DFT results

With DFT (PBEsol), we obtain for TiZrNO in R3m a formation energy per atom of -2.3 eV/atom.

With DFT (r2SCAN), we obtain for SnRb2Br2Cl4 in I4/mmm (remark: doubtful: it includes the strain energy of another functional's geometry) a formation energy per atom of -1.7 eV/atom.

With DFT (PBE), we obtain for Nb2Ta4CN2 in C2 a formation energy per atom of -0.8 eV/atom.

With DFT (LDA), we obtain for Sc3CoC4 in Immm a formation energy per atom of -0.6 eV/atom.